## reaction in water of the OH⁻ anion with the silicon nitride model compound SiF₃-NHSiH₃ to break the Si–N bond, without additional explicit water molecules, etchant 1 mol L⁻¹, associative route
DLPNO-CCSD(T)/CBS//B3LYP-D4 plus ωB97M-V/SMD solvation results
remark: this method missed its lab check; with so few waters the barrier may be far off; ωB97M-V's Si-N barriers are far below those from measured etch rates
free energy of activation ΔG_act (25 °C, max. rise from reactants or any prior minimum): 119.2 kJ/mol
common logarithm of the transition-state theory (TST) rate per bond per second in 1 molar etchant at 25 °C: -8.1

## the aqueous cleavage of the Si-N bond of Si(SiH3)2(NH2)-NHSiH3 (a cluster model of silicon-rich nitride) by F⁻, 3 further explicit waters, etchant at 1 mol/L, associative path
ωB97M-V/C-PCM//B3LYP-D4 results
remark: this method missed its lab check; rough, as its top isn't a saddle; ωB97M-V's Si-N barriers are far below those from measured etch rates
free energy of activation ΔG_act (25 °C, max. rise from reactants or any prior minimum): 81.3 kJ/mol
common logarithm of the transition-state theory (TST) rate per bond per second in 1 molar etchant at 25 °C: -1.5

## the aqueous cleavage of the Si-H bond of Si(OH)3-H by acid hydrolysis with H3O⁺, 3 further explicit waters, etchant at 1 mol/L, associative path
LC-ωPBE-D3(BJ)/SMD//B3LYP-D4 results
remark: this method missed its lab check; probably too high, as the hydronium must stay beside the bond
free energy of activation ΔG_act (25 °C, max. rise from reactants or any prior minimum): 122.7 kJ/mol
common logarithm of the transition-state theory (TST) rate per bond per second in 1 molar etchant at 25 °C: -8.7

## Ge–Ge bond oxidation in GeH(GeH₃)₂-GeH₃ (a germanium cluster model) by H₂SO₅ in aqueous solution, +3 explicit H2O, [preassociated etchant] = 1 M, one-step oxidation
r2SCAN-D4/SMD//B3LYP-D4 results
remark: this method missed its lab check; B3LYP-D4 and ωB97M-V disagree, so the saddle may be misplaced; ωB97M-V's barriers for Ge and SiGe are far above those from measured etch rates
free energy of activation ΔG_act (25 °C, max. rise from reactants or any prior minimum): 83.2 kJ/mol
log₁₀(k_TST/s⁻¹) per bond (25 °C, [preassociated etchant] = 1 M): -1.8

## hydrolysis of the Si–O bond in Si(OH)₃-OSn(OH)₃ (tin silicate cluster model) by water in aqueous solution, neat H₂O, associative path, 3 added explicit H₂O
ωB97M-V/SMD//B3LYP-D4 results
remark: this method missed its lab check; the metal has fewer neighbors than in many solids, so may react far more easily than its film; the metal may hold too few waters; forms with a further bridge, which can be much lower, were left out
free energy of activation ΔG_act (25 °C, max. rise from reactants or any prior minimum): 58.4 kJ/mol
log10(k_Eyring/s⁻¹) per bond at 25 °C in pure water: 2.6

## aqueous-phase scission of the silicon–oxygen bond in Si(OSiH₃)(OH)F-OSiH₃ (a molecular model for SiO₂) by the H₂F₃⁻ ion, plus 3 explicit H2O, etchant conc. 1 M, proceeding associatively
ωB97M-V/C-PCM//B3LYP-D4 results
remark: this method missed its lab check
free energy of activation ΔG_act (25 °C, max. rise from reactants or any prior minimum): 40.1 kJ/mol
common logarithm of the transition-state theory (TST) rate per bond per second in 1 molar etchant at 25 °C: 5.8

## Ge-Ge scission by HF₂⁻(aq) (Ge model cluster: Ge(OH)F₂-GeH₃), extra explicit waters: 3, etchant: 1 M, mechanism: associative, path: alternative to the lowest found
LC-ωPBE-D3(BJ)/SMD//B3LYP-D4 results
remark: this method missed its lab check; rough, as a constrained structure stands in for a saddle; ωB97M-V's barriers for Ge and SiGe are far above those from measured etch rates
free energy of activation ΔG_act (25 °C, max. rise from reactants or any prior minimum): 158.0 kJ/mol

## the aqueous cleavage of the Al-Sb bond of AlCl2(H2O)-SbH2 (a cluster model of AlSb) by H3PO4, 3 further explicit waters, etchant at 1 mol/L, a path on which the metal first binds the new group
PBE0-D3(BJ)/SMD//B3LYP-D4 results
remark: this method missed its lab check; the metal has fewer neighbors than in many solids, so may react far more easily than its film; the metal may hold too few waters; ωB97M-V's barriers on metals are below measured ones
free energy of activation ΔG_act (25 °C, max. rise from reactants or any prior minimum): 46.1 kJ/mol
common logarithm of the transition-state theory (TST) rate per bond per second in 1 molar etchant at 25 °C: 4.7

## Si-C cleavage by HF₂⁻(aq) in SiF₃-CH₂CH₂SiH₃ (cluster model for SiC or SiCO), plus 3 explicit H2O, etchant conc. 1 M, proceeding associatively
LC-ωPBE-D3(BJ)/SMD//B3LYP-D4 results
remark: this method missed its lab check; B3LYP-D4 and ωB97M-V disagree, so the saddle may be misplaced
free energy of activation ΔG_act (25 °C, max. rise from reactants or any prior minimum): 116.1 kJ/mol
common logarithm of the transition-state theory (TST) rate per bond per second in 1 molar etchant at 25 °C: -7.5

## the aqueous cleavage of the Ti-O bond of Ti(OH)3-OSi(OH)3 (a cluster model of a silicate of Ti) by OH⁻, 3 further explicit waters, etchant at 1 mol/L, hydrolysis
PBE0-D3(BJ)/SMD//B3LYP-D4 results
remark: this method missed its lab check; the vibrations don't confirm a saddle; the metal has fewer neighbors than in many solids, so may react far more easily than its film; the metal may hold too few waters; ωB97M-V's barriers on metals are below measured ones; forms with a further bridge, which can be much lower, were left out
free energy of activation ΔG_act (25 °C, max. rise from reactants or any prior minimum): 39.5 kJ/mol
common logarithm of the transition-state theory (TST) rate per bond per second in 1 molar etchant at 25 °C: 5.9

## aqueous cleavage of the Si-H bond of Si-H at a corner of a ten-atom cage cut from silicon and capped with H, as on a (111) face (a cluster model of silicon) by NH2O⁻, plus 3 explicit H2O, etchant conc. 1 M, proceeding associatively
ωB97M-V/C-PCM//B3LYP-D4 results
remark: this method missed its lab check
free energy of activation ΔG_act (25 °C, max. rise from reactants or any prior minimum): 96.8 kJ/mol
common logarithm of the transition-state theory (TST) rate per bond per second in 1 molar etchant at 25 °C: -4.2

## rupture of the Si–O bond of Si(OSiH₃)₂F-OSiH₃ (a molecular model of SiO₂) on attack by acetic acid in water, plus 3 explicit H2O, etchant conc. 1 M, proceeding associatively
ωB97M-V/SMD//B3LYP-D4 results
remark: this method missed its lab check
free energy of activation ΔG_act (25 °C, max. rise from reactants or any prior minimum): 75.9 kJ/mol
common logarithm of the transition-state theory (TST) rate per bond per second in 1 molar etchant at 25 °C: -0.5
per-bond log_10(k_TST/L mol⁻¹ s⁻¹) at 25 °C in the dilute limit: -0.5

## acid hydrolysis of the Al–P bond in the AlP cluster model AlCl₂(H₂O)-PH₂ by aqueous H₃O⁺, 3 extra explicit H2O, [etchant] = 1 M, hydrolysis pathway
DLPNO-CCSD(T)/CBS//B3LYP-D4 plus ωB97M-V/SMD solvation results
remark: this method missed its lab check; the metal has fewer neighbors than in many solids, so may react far more easily than its film; the metal may hold too few waters; ωB97M-V's barriers on metals are below measured ones
free energy of activation ΔG_act (25 °C, max. rise from reactants or any prior minimum): 46.8 kJ/mol
common logarithm of the transition-state theory (TST) rate per bond per second in 1 molar etchant at 25 °C: 4.6

## the aqueous oxidation of the Si-Si bond of Si(SiH3)(OH)2-SiH3 (a cluster model of silicon) by ClO⁻, 3 further explicit waters, etchant at 1 mol/L, an alternative to the lowest path found, multistep oxidation
r2SCAN-D4/SMD//B3LYP-D4 results
remark: this method missed its lab check; only the oxidant's O transfer was searched, and its Cl transfer may be much faster
free energy of activation ΔG_act (25 °C, max. rise from reactants or any prior minimum): 30.9 kJ/mol

## the aqueous cleavage of the Si-O bond of SiH(CH3)2-OSiH3 (a cluster model of a silylated oxide or low-k film) by F⁻, 3 further explicit waters, etchant at 1 mol/L, associative path
ωB97M-V/SMD//B3LYP-D4 results
remark: this method missed its lab check
free energy of activation ΔG_act (25 °C, max. rise from reactants or any prior minimum): 69.9 kJ/mol
common logarithm of the transition-state theory (TST) rate per bond per second in 1 molar etchant at 25 °C: 0.5
per-bond log_10(k_TST/L mol⁻¹ s⁻¹) at 25 °C in the dilute limit: 0.5

## HF-mediated Si–O bond scission in the SiO₂ model cluster Si(OH)₃-OSi(OH)₃ in water, plus 2 explicit H2O, etchant conc. 1 M, proceeding associatively
ωB97M-V/C-PCM//B3LYP-D4 results
remark: this method missed its lab check
free energy of activation ΔG_act (25 °C, max. rise from reactants or any prior minimum): 65.2 kJ/mol
common logarithm of the transition-state theory (TST) rate per bond per second in 1 molar etchant at 25 °C: 1.4

## oxalic-acid wet-etch step cleaving the Ti-O bond of Ti(OH)₃-OTi(OH)₃, a cluster representing TiO₂, in water, 3 additional explicit waters, etchant concentration 1 mol/L, via initial coordination of the entering group to the metal
LC-ωPBE-D3(BJ)/SMD//B3LYP-D4 results
remark: this method missed its lab check; the metal has fewer neighbors than in many solids, so may react far more easily than its film; the metal may hold too few waters; ωB97M-V's barriers on metals are below measured ones; forms with a further bridge, which can be much lower, were left out
free energy of activation ΔG_act (25 °C, max. rise from reactants or any prior minimum): 50.0 kJ/mol
common logarithm of the transition-state theory (TST) rate per bond per second in 1 molar etchant at 25 °C: 4.0

## the aqueous cleavage of the Si-O bond of Si(OSiH3)2(OH)-OH (a cluster model of SiO2) by HF2⁻ with NH4⁺, 3 further explicit waters, etchant at 1 mol/L, its parts already together, an alternative to the lowest path found, associative path
LC-ωPBE-D3(BJ)/SMD//B3LYP-D4 results
remark: this method missed its lab check
free energy of activation ΔG_act (25 °C, max. rise from reactants or any prior minimum): 67.2 kJ/mol

## hydrolysis of the Si–N bond in the silicon nitride cluster model SiF₃-NHSi(OH)₃ by water in aqueous solution, neat H₂O, associative path, 3 added explicit H₂O
PBE0-D3(BJ)/SMD//B3LYP-D4 results
remark: this method missed its lab check; ωB97M-V's Si-N barriers are far below those from measured etch rates
free energy of activation ΔG_act (25 °C, max. rise from reactants or any prior minimum): 16.7 kJ/mol
log10(k_Eyring/s⁻¹) per bond at 25 °C in pure water: 9.9

## the aqueous cleavage of the Si-O bond of Si(CH3)2-O in the ring Si(CH3)2O(SiH2O) (a cluster model of a low-k organosilicate) by HF, 3 further explicit waters, etchant at 1 mol/L, associative path
LC-ωPBE-D3(BJ)/SMD//B3LYP-D4 results
remark: this method missed its lab check; a structure keeps a stray imaginary mode
free energy of activation ΔG_act (25 °C, max. rise from reactants or any prior minimum): 38.9 kJ/mol
common logarithm of the transition-state theory (TST) rate per bond per second in 1 molar etchant at 25 °C: 6.0

## aqueous-phase Si–N bond breaking by HF in silicon nitride modeled by the SiF₃-N(SiH₃)₂ cluster, plus 2 explicit H2O, etchant conc. 1 M, proceeding associatively
ωB97M-V/SMD//B3LYP-D4 results
remark: this method missed its lab check; ωB97M-V's Si-N barriers are far below those from measured etch rates
free energy of activation ΔG_act (25 °C, max. rise from reactants or any prior minimum): 32.2 kJ/mol
common logarithm of the transition-state theory (TST) rate per bond per second in 1 molar etchant at 25 °C: 7.1
per-bond log_10(k_TST/L mol⁻¹ s⁻¹) at 25 °C in the dilute limit: 7.1

## Si–Sb bond cleavage in Si(OH)₃–SbH₂ (cluster model of Sb-doped Si) by aqueous OH⁻, plus 3 explicit H2O, etchant conc. 1 M, proceeding associatively
ωB97M-V/C-PCM//B3LYP-D4 results
remark: this method missed its lab check
free energy of activation ΔG_act (25 °C, max. rise from reactants or any prior minimum): 53.5 kJ/mol
common logarithm of the transition-state theory (TST) rate per bond per second in 1 molar etchant at 25 °C: 3.4

## aqueous cleavage of the Ti-N bond of Ti(OH)3-NHTi(OH)3 (a cluster model of the oxidised surface of a nitride of Ti) by NH2OH (by its O), 3 additional explicit waters, etchant concentration 1 mol/L, via initial coordination of the entering group to the metal
LC-ωPBE-D3(BJ)/SMD//B3LYP-D4 results
remark: this method missed its lab check; rough, as its top isn't a saddle; the metal has fewer neighbors than in many solids, so may react far more easily than its film; the metal may hold too few waters; ωB97M-V's barriers on metals are below measured ones; forms with a further bridge, which can be much lower, were left out
free energy of activation ΔG_act (25 °C, max. rise from reactants or any prior minimum): 22.0 kJ/mol
common logarithm of the transition-state theory (TST) rate per bond per second in 1 molar etchant at 25 °C: 8.9

## cleavage of the Si–Si bond in the Si cluster model Si(SiH₃)F₂-SiH₃ by aqueous HF₂⁻, plus 2 explicit H2O, etchant conc. 1 M, proceeding associatively
DLPNO-CCSD(T)/CBS//B3LYP-D4 plus ωB97M-V/SMD solvation results
remark: this method missed its lab check
free energy of activation ΔG_act (25 °C, max. rise from reactants or any prior minimum): 64.2 kJ/mol
common logarithm of the transition-state theory (TST) rate per bond per second in 1 molar etchant at 25 °C: 1.6